Formula	Symmetry	Case	Functional	Result
Hf4 S9 Se1 Sn1	P3m1, no. 156	8 GPa	MS2	calculated direct band gap 1.473 eV
Mn1 O3 Zr1	R3c, no. 161	-	LDA+U	net magnetic moment μ 0.00 μB/atom